Calculated properties

Compound & Symmetry & Method & Remark & Result \\
\hline
wurtzite GeC & P63mc & DFT-PBEsol & - & energy relative to the R3m structure 2.86 meV/atom \\
CdNi₆V & #123 & DFT-r2SCAN & without LO-TO splitting & highest zone-center phonon 293 cm-1 \\